DFT results

Within hybrid DFT (HSE06), Y4PdZn intermetallic (space group P4/mmm, No. 123) is found to have a DOS near EF (about ±0.2 eV) of 0.652 states/eV per atom, a Voigt–Reuss–Hill shear modulus of 31.97 GPa, an E_VRH of 80.78 GPa, a C11 of 108.2 GPa, a C12 of 38.51 GPa and a C13 of 36.25 GPa.
Within DFT (LDA), Hf2PtSe4Te2 (space group P3m1, No. 156) is found to have a DOS near EF (about ±0.2 eV) of 0.189 states/eV per atom.
Mo2GeSi3 (space group Amm2) was studied in DFT (r2SCAN), where its DOS near EF (about ±0.2 eV) equals 0.074 states/eV per atom, its direction-averaged Drude plasma frequency equals 2.225 eV and its direction-averaged ρλ equals 61.78 10⁻¹⁶ Ω m².
Within hybrid DFT (HSE06), CaNi4GeP2 (space group P4/mmm) is found to have a DOS near EF (about ±0.2 eV) of 0.379 states/eV per atom.
Within WC, Fe7Al2 intermetallic (space group P-3m1, No. 164) is found to have a DOS near EF (about ±0.2 eV) of 0.899 states/eV per atom, a spin polarisation near the Fermi level of -16.27 % and a highest spin magnetic moment among all atomic sites of 2.266 μB.
Within DFT (LDA), NbW5Mo2 intermetallic (space group I4/mmm, No. 139) is found to have a DOS near EF (about ±0.2 eV) of 0.514 states/eV per atom.
Within AM05, Sr2PtAl intermetallic (space group R3m, No. 160) is found to have a DOS near EF (about ±0.2 eV) of 0.831 states/eV per atom and a ⟨vF⟩ of 4.090 10⁵ m/s.
MgTiNiCu intermetallic (space group F-43m, No. 216) was studied in DFT (LDA), where its DOS near EF (about ±0.2 eV) equals 0.843 states/eV per atom and its ⟨vF⟩ equals 3.188 10⁵ m/s.
Within DFT (PBEsol), MgAuIn intermetallic (space group F-43m, No. 216) is found to have a DOS near EF (about ±0.2 eV) of 0.387 states/eV per atom, a ⟨vF⟩ of 10.87 10⁵ m/s, a Voigt–Reuss–Hill shear modulus of 21.85 GPa, an E_VRH of 59.68 GPa, a C11 of 101.5 GPa and a C12 of 60.39 GPa.
Ba2AgCu2 intermetallic (space group R-3m, No. 166) was studied in DFT (r2SCAN) (remark: doubtful), where its DOS near EF (about ±0.2 eV) equals 0.620 states/eV per atom.
Within DFT (PBEsol), TaNbSi2C4 (space group P3m1) (-3% biaxial strain in the (10-10) plane) (remark: doubtful) is found to have a DOS near EF (about ±0.2 eV) of 0.331 states/eV per atom.
Within GAM, RhCuAl2 intermetallic (space group P4/mmm, No. 123) is found to have a DOS near EF (about ±0.2 eV) of 0.338 states/eV per atom and a ⟨vF⟩ of 6.408 10⁵ m/s.
NiAl5 intermetallic (space group P-3m1, No. 164) was studied in hybrid DFT (HSE06), where its DOS near EF (about ±0.2 eV) equals 0.306 states/eV per atom.
the molybdenum vanadium carbide MoVC (space group Cmmm, No. 65) was studied in DFT (PBEsol), where its DOS near EF (about ±0.2 eV) equals 0.709 states/eV per atom, its direction-averaged Drude plasma frequency equals 4.452 eV and its direction-averaged ρλ equals 9.319 10⁻¹⁶ Ω m².
Within WC, Ca2LaLu intermetallic (space group P4mm, No. 99) is found to have a DOS near EF (about ±0.2 eV) of 1.326 states/eV per atom and a ⟨vF⟩ of 1.577 10⁵ m/s.
Within DFT (r2SCAN), Ta5Pb intermetallic (space group Cmmm, No. 65) is found to have a DOS near EF (about ±0.2 eV) of 0.645 states/eV per atom.